Computed values

cubic RhLiNa2H6 (#225), (110) facet, 10.2 Å film | hybrid DFT (HSE06) | film thickness t from the outermost nuclear positions 9.921 angstrom | shortest interatomic distance d_min 1.610 angstrom
orthorhombic BaH2TeO2F4 (#31), (100) facet, 8.2 Å film | hybrid DFT (HSE06) | film thickness t from the outermost nuclear positions 7.725 angstrom | shortest interatomic distance d_min 0.962 angstrom
tetragonal BiIn3Ba (#107), (100) facet, 7.3 Å film | DFT (PBEsol) (remark: doubtful: the cells may differ in a second way, such as a distortion that only some of them made, so their differences needn't come from the stated change) | film thickness t from the outermost nuclear positions 5.229 angstrom
tetragonal Al (#139), (110) facet, 10.0 Å film | DFT (PBEsol) | film thickness t from the outermost nuclear positions 8.160 angstrom
Cs2PdH2 (Pnnm), (001) surface, 13.6 Å film | hybrid DFT (HSE06) | film thickness t from the outermost nuclear positions 11.06 angstrom | shortest interatomic distance d_min 1.683 angstrom
rhombohedral AlNdH6 (#166), (11-20) facet, 15.7 Å film | DFT (PBEsol) (remark: doubtful) | film thickness t from the outermost nuclear positions 14.86 angstrom | shortest interatomic distance d_min 1.703 angstrom
cubic PdNa2H6 (#225), (111) facet, 8.3 Å film | hybrid DFT (HSE06) | film thickness t from the outermost nuclear positions 6.143 angstrom | shortest interatomic distance d_min 1.615 angstrom
monoclinic InHBr (#12), (001) facet, 4.5 Å film | DFT (PBEsol) | film thickness t from the outermost nuclear positions 2.659 angstrom | shortest interatomic distance d_min 0.762 angstrom